Calculated properties

Formula, Symmetry, System, Theory, Remark, Result
LiLa2FeO6, R-3, "Pt substituting for Fe, 1 in 4", GGA-PBEsol, not the ground state, calculated widest gap near the Fermi level 0.415 eV; calculated gap between filled and empty levels 0.000 eV
ordered Ba0.5Sr0.5Al2S4, C222, -, r2SCAN meta-GGA, -, density 2.828 g/cm³; mean distance to the nearest neighbour 2.384 Å; lattice constant a 5.923 Å; lattice constant b 10.77 Å; lattice constant c 10.85 Å; mean distance from Ba to its 8 nearest neighbours 3.268 Å
ordered Hf0.5Zr0.25Ti0.25Te2, C2/m, -, PET-OMat-S (machine-learned potential), doubtful: it includes the strain energy of another functional's geometry, formation energy -0.81 eV per atom
BaSbGaS4, P21/m, "Cd substituting for Ga, 1 in 4", PBEsol+D3(BJ), -, calculated widest gap near the Fermi level 1.786 eV; calculated gap between filled and empty levels 0.000 eV